{"formula": "PtZrS4", "sg": "C2/m", "xc": "optB88-vdW", "hole effective mass m_h* harmonically averaged over directions [m_0]": 0.844}
{"formula": "cinnabar-type HgSe", "sg": "P3221", "case": "in the HgS lattice", "xc": "r2SCAN meta-GGA", "hole effective mass m_h* harmonically averaged over directions [m_0]": 0.603, "measured": "unstrained HgSe (zinc blende, F-43m): hole mass 0.78 m_e (single value)"}
{"formula": "ordered In0.8Al0.2P", "sg": "Imm2", "xc": "rVV10", "hole effective mass m_h* harmonically averaged over directions [m_0]": 0.147}
{"formula": "GeWO5", "sg": "I4mm", "xc": "r2SCAN meta-GGA", "remark": "doubtful", "hole effective mass m_h* harmonically averaged over directions [m_0]": 1.414}
{"formula": "Nb2O5", "sg": "Pbam", "case": "at 10 GPa", "xc": "PW91", "hole effective mass m_h* harmonically averaged over directions [m_0]": 1.698}
{"formula": "ordered Mg0.2Cd0.8S0.8Se0.2", "sg": "R3m", "xc": "PW91", "hole effective mass m_h* harmonically averaged over directions [m_0]": 0.403}
{"formula": "ordered In0.75Ga0.25Se0.75S0.25", "sg": "P3m1", "case": "(0001) plane strained biaxially by -0.5%", "xc": "DFT-LDA", "remark": "doubtful: the gap is so narrow that the bands may be inverted", "hole effective mass m_h* harmonically averaged over directions [m_0]": 0.108}
{"formula": "Hf3GeO8", "sg": "Pmm2", "case": "at 3 gigapascals", "xc": "DFT (PBEsol)", "remark": "doubtful", "hole effective mass m_h* harmonically averaged over directions [m_0]": 1.691}
{"formula": "iridarsenite (IrAs2)", "sg": "P21/c", "xc": "r2SCAN meta-GGA", "remark": "doubtful", "hole effective mass m_h* harmonically averaged over directions [m_0]": 0.491}
{"formula": "ordered Sn0.5Ge0.5S", "sg": "Pm", "xc": "DFT-LDA", "hole effective mass m_h* harmonically averaged over directions [m_0]": 0.244, "isotropic shear modulus μ (Hill approximation) [GPa]": 27.94, "Hill Young's modulus E_H [GPa]": 69.97, "Voigt-Reuss-Hill Poisson ratio ν_VRH": 0.252, "longitudinal wave speed c_L in a polycrystal [km/s]": 4.069}
{"formula": "theta-Al2O3", "case": "(001) plane strained biaxially by -2%", "xc": "revPBE+D3(BJ)", "hole effective mass m_h* harmonically averaged over directions [m_0]": 3.830, "strain energy per atom [meV atom⁻¹]": 8.708, "average of the two in-plane principal stresses (tension taken as positive) [GPa]": -7.495}
{"formula": "LuYSi2O7", "sg": "C2/c", "xc": "mBJ", "hole effective mass m_h* harmonically averaged over directions [m_0]": 3.229}